DFT results

Formula  System  Functional  Remark  min. Ti-Si bond distance [Å]  Distance from Ti to its farthest bonded Si neighbor [Å]  Ti–O bond length to the adsorbate [Å]
bare TiSi$_2$ (001) substrate (C54 phase)  surface Ti atom (bonded to 7 Si, and to O of the adsorbate; level with the adsorbate-free surface's top heavy atom; one of 2 alike) beside reacted H2O2 (split into OH (on Ti) and OH (on Si and Ti)), coverage 0.64 per nm²  r2SCAN+rVV10  the thin slab distorts; the surface is metastable, as it has a lower form; other products may be lower  2.56  2.88  2.17